Calculated properties

MoO2Cl2 adsorbed on a full inhibitor layer of benzaldehyde (bound by benzaldehyde → benzaldehyde*; 2.2 per nm²) on bare TiN(100) surface (A = 1.78 nm² per cell) was studied in transition-state theory on optB88-vdW//r2SCAN+rVV10 (remark: not checked against measurements; its electronic state is in doubt; with estimated vibrations), where its activation energy for molecular desorption from the Arrhenius equation at 400 °C equals 1.61 eV, its log10 k_des (k_des in s⁻¹) for desorption of the intact molecule at 250 °C equals 3.6, its log10 k_des (k_des in s⁻¹) for desorption of the intact molecule at 400 °C equals 7.1 and its log10 k_des (k_des in s⁻¹) for desorption of the intact molecule at 550 °C equals 9.2. MoO2Cl2 adsorbed on a full inhibitor layer of pyridine (bound by pyridine → C5H4N* + ½ H2; 4.2 per nm²) on bare Pt(111) (1.67 nm² cell) was studied in transition-state theory on optB88-vdW//r2SCAN+rVV10 (remark: not checked against measurements; the adsorbed precursor is ionized, so this holds only at about one per cell; with estimated vibrations), where its activation energy for molecular desorption from the Arrhenius equation at 400 °C equals 0.90 eV, its log10 k_des (k_des in s⁻¹) for desorption of the intact molecule at 250 °C equals 7.7, its log10 k_des (k_des in s⁻¹) for desorption of the intact molecule at 400 °C equals 9.7 and its log10 k_des (k_des in s⁻¹) for desorption of the intact molecule at 550 °C equals 10.9. Tetrakis(dimethylamido)hafnium adsorbed on a full inhibitor layer of butanethiol (bound by BuSH → C4H9S* + H*; 3.6 per nm²), less one molecule per cell, on bare CoSi2(111), ending in a Si-Co-Si trilayer (1.10 nm² cell) was studied in transition-state theory on optB88-vdW//r2SCAN+rVV10 (remark: not checked against measurements; with estimated vibrations), where its activation energy for molecular desorption from the Arrhenius equation at 250 °C equals 1.27 eV, its log10 k_des (k_des in s⁻¹) for desorption of the intact molecule at 150 °C equals 3.9, its log10 k_des (k_des in s⁻¹) for desorption of the intact molecule at 250 °C equals 6.8 and its log10 k_des (k_des in s⁻¹) for desorption of the intact molecule at 350 °C equals 8.8. Tetrakis(ethylmethylamido)hafnium adsorbed on bare NiAl(110) surface (A = 0.92 nm² per cell) was studied in transition-state theory on r2SCAN+rVV10 (remark: not checked against measurements; crowded by its periodic images), where its activation energy for molecular desorption from the Arrhenius equation at 250 °C equals 2.08 eV, its lg(A/s⁻¹) for desorption of the undissociated molecule, T = 250 °C equals 23.3, its log10 k_des (k_des in s⁻¹) for desorption of the intact molecule at 150 °C equals -1.5, its log10 k_des (k_des in s⁻¹) for desorption of the intact molecule at 250 °C equals 3.3, its log10 k_des (k_des in s⁻¹) for desorption of the intact molecule at 350 °C equals 6.5 and its log10 k_des (k_des in s⁻¹) for desorption of the intact molecule at 450 °C equals 8.8.